Simulation summary

1. amorphous InGaZnO$_{4}$, Ga atom (bonded to 4 O; 2.42 Å from the defect) at interstitial H (charge +1; as a hydroxyl; nearest metals Zn at 2.3 Å, Ga at 2.4 Å, Zn at 2.8 Å, In at 3.0 Å and Ga at 3.1 Å): LAK on r²SCAN geometries (remark: such values missed their lab check; a learned potential made the glass; the structure isn't a minimum in HSE06; includes a lasting rearrangement of the glass) ⁷¹Ga QCC (C_Q) -2.1 MHz